{"formula": "B27 titanium monosilicide", "case": "(001) facet, 9.9 Å thick film", "xc": "LDA", "D(E) averaged from about 0.2 eV below to about 0.2 eV above EF [states/eV per atom]": 0.860}
{"formula": "Th2Co17", "sg": "R-3m", "case": "neutral Co vacancy (site 4 of 4), 38-atom cell", "xc": "r2SCAN", "remark": "doubtful: the cells may differ in a second way, such as a distortion that only some of them made, so their differences needn't come from the stated change", "D(E) averaged from about 0.4 eV below to about 0.4 eV above EF [states/eV per atom]": 0.953, "net spin magnetisation per cell [Bohr magnetons]": 52.06}
{"formula": "ScSbSTe2", "sg": "R3m", "case": "sheet, 2 layers", "xc": "optB88-vdW", "cleavage energy Ecl [J/m2]": 0.70}
{"formula": "Ge1 S1 Se1", "sg": "P3m1", "case": "sheet, thickness of 3 layers", "xc": "PBEsol0", "remark": "doubtful: the step to a band edge, which was taken from another method's bands, may not hold here", "IP [eV]": 6.85}
{"formula": "Ca3 F8 Pb1", "sg": "Pm3̄m", "case": "neutral F vacancy defect (Vac_{F}), 24-atom simulation cell", "xc": "PBE", "calculated maximum bandgap in the neighbourhood of the Fermi energy [eV]": 3.475, "calculated electronic gap between occupied and empty levels [eV]": 0.702}
{"formula": "PdCd3", "sg": "Pm-3m", "case": "Fe substituting for Pd, 1 in 8", "xc": "MACE-MPA-0 (machine-learned potential)", "ΔE_sub [eV]": 2.01}
{"formula": "S3 Se1 W1 Zr1", "sg": "P3m1", "case": "neutral Zr antisite on the W site (Zr_{W}), 24-atom simulation cell", "xc": "r2SCAN+D3(BJ)", "mean outward relaxation of the nearest neighbours around the defect [Å]": 0.085, "largest displacement magnitude among host-lattice atoms [Å]": 0.142}
{"formula": "Mo3 Ta1 W2", "sg": "Cmm2", "xc": "MACE-MPA-0 (machine-learned potential)", "bulk modulus B [GPa]": 324}